Computed values

Q: What does MACE-MPA-0 (machine-learned potential) give for FeMoV₆ in Cmmm?
A: The incompressibility is 217 GPa.